First-principles data

- HfSn2GeO8 in Cm: GGA-PBE ΔHf -1.96 eV atom⁻¹
- Hf1 Pt1 Se4 in P2/m, #10: rVV10 ΔHf -0.74 eV atom⁻¹
- full-Heusler VMn2Si: GGA-PBEsol ΔHf -0.60 eV atom⁻¹
- C11 Si1 in P-6m2, #187: r²SCAN+rVV10 (remark: doubtful: it includes the strain energy of another functional's geometry) ΔHf 0.55 eV atom⁻¹
- Li2 O6 Ta1 V1 in R3, #146: r²SCAN (remark: doubtful: it includes the strain energy of another functional's geometry) ΔHf -2.71 eV atom⁻¹
- GdGaO3 (gadolinium orthogallate) in R3c, #161: SevenNet-0 (machine-learned potential) ΔHf -2.67 eV atom⁻¹
- Pb3CGe2 in P3m1: PET-OMat-S (machine-learned potential) ΔHf 0.77 eV atom⁻¹
- F6 K5 Li1 in P-3m1, #164: SevenNet-0 (machine-learned potential) ΔHf -2.67 eV atom⁻¹
- Fe1 Mn1 Pt6 in P4/mmm, #123: LAK (remark: doubtful: it includes the strain energy of another functional's geometry) ΔHf -0.40 eV atom⁻¹
- Ag3 F12 K1 Mn4 in Amm2, #38: PBE+U ΔHf -2.45 eV atom⁻¹
- Ba1 O9 Sr2 Ti3 in P4/mmm, #123: r²SCAN+rVV10 (remark: doubtful: it includes the strain energy of another functional's geometry) ΔHf -3.56 eV atom⁻¹
- As2 Co3 Zn3 in Pmm2, #25: MACE-MPA-0 (machine-learned potential) ΔHf 0.05 eV atom⁻¹
- Cd1 S2 Sn1 in P-6m2, #187: rVV10 ΔHf -0.41 eV atom⁻¹
- In2 N5 Sc2 Y1 in R3m, #160, R3m site ordering, fraction of unlike pairs = 12%: GGA-PBEsol ΔHf -1.12 eV atom⁻¹
- C5 Ta3 Ti2 in I4/mmm, #139: GGA-PBEsol ΔHf -0.80 eV atom⁻¹
- O4 Si1 Zr1 in P-4m2, #115: MACE-MPA-0 (machine-learned potential) ΔHf -2.69 eV atom⁻¹; vs expt.: O4 Si1 Zr1 (phase not stated): formation enthalpy -2036 kJ/mol, or -3.517 eV/atom (298 K)